PdCuSn [I4/mmm, tetragonal], (001) slab, slab thickness = 6.8 Å by GGA-PBEsol => E_vac − EF 4.54 eV